DFT results

## triclinic ZnCdN₁₂ (P1, triclinic)
SCAN0 results
calculated energy band gap: 5.29 eV

## monoclinic YSeO₃F (P2₁/m, monoclinic)
DFT (r2SCAN) results
remark: without LO-TO splitting
top zone-centre optical mode: 866 1/cm

## cubic BaMg₃Se₄ (Pm3̄m, cubic)
PET-OMAD-S (machine-learned potential) results
θ_D^el: 297.4 K

## monoclinic CaH₄S₂Br₂ (C2/m, monoclinic)
MACE-MPA-0+D3(BJ) (machine-learned potential) results
remark: without LO-TO splitting
top zone-centre optical mode: 2425 1/cm

## CsRbLi2S2 (P4mm)
SevenNet-l3i5 (machine-learned potential) results
C44: 11.85 GPa
VRH Poisson's ratio: 0.242
v_L (polycrystal): 3.421 km s⁻¹
polycrystalline shear wave velocity: 1.996 km s⁻¹
θ_D^el: 223.4 K

## monoclinic BaSrMgP₂ (Cm, monoclinic)
r2SCAN+D4 results
m_h* (harmonic average over directions): 0.587 m₀
largest normal-mode wavenumber at the simulation cell's Brillouin-zone center: 312.5 1/cm

## trigonal Sc₂InAl₃N₆ (P3̄m1, trigonal)
DFT (r2SCAN) results
m_h* (harmonic average over directions): 0.654 m₀

## tetragonal CsRbK₄Te₂H₂ (I4/mmm, tetragonal), uniaxial ε_[110] = -4.5%, ε_⊥ = 0
M08-SO results
calculated minimum direct energy gap: 4.649 eV

## NaSrP (P4/nmm)
DFT (PBEsol) results
electron effective mass m*: 0.09 m₀

## monoclinic CsGaTe₂ (C2/c, monoclinic)
DFT (LDA) results
formation energy from the elements: -0.76 eV/atom

## zinc-blende MgSe (F4̄3m, cubic), biaxially strained by +2.25% in the (111) plane
PET-MAD-S 1.6 (machine-learned potential) results
remark: without LO-TO splitting
top zone-centre optical mode: 268 1/cm

## YAu2 (I4/mmm)
PET-OMAD-S (machine-learned potential) results
cell volume per atom: 20.1 Å3/atom